compound; space group; case; functional; remark; result
As2Se2S; #12; native Se interstitial (Se_i); DFT-HSE06; further charges may be stable; "(4+/2+) CTL above the VBM 0.02 eV; (4+/2+) CTL below the CBM 1.09 eV; (2+/0) CTL above the VBM 0.28 eV; (2+/0) CTL below the CBM 0.83 eV"
wurtz-stannite Li2CdSiS4; -; vacant Si site (Vac_Si); r2SCAN with HSE06 band edges; further charges may be stable; "(2-/4-) CTL above the VBM 3.65 eV; (2-/4-) CTL below the CBM 0.22 eV"
HfSnO4; #65; native Hf interstitial (Hf_i); r2SCAN with HSE06 band edges; further charges may be stable; "(4+/2+) CTL above the VBM 2.65 eV; (4+/2+) CTL below the CBM 1.47 eV"
tetragonal SrTiO3; #140; Sc on the Ti site (Sc_Ti); DFT-HSE06; "sensitive to the host's soft mode; the perfect host can distort, which the reference lacks; shallow levels aren't counted"; sole stable charge state q -1 e